Crystal	Symmetry	System	Functional	Theoretical minimum direct band gap [eV]
Sr2ZrO4	Pbam	(010) surface, 10.2 Å film	DFT-HSE06	4.238
ordered GaP₀.₂As₀.₄Sb₀.₄(100)	I4̄m2, tetragonal	8.2 Å thick	optB88-vdW	0.494
Ba2AuCuAs2	P-6m2	(11-20) surface, 6.6 Å film	DFT-HSE06	0.595
LaFAt₂	R3m, rhombohedral	nanosheet, 2L	HSE06+D3	3.129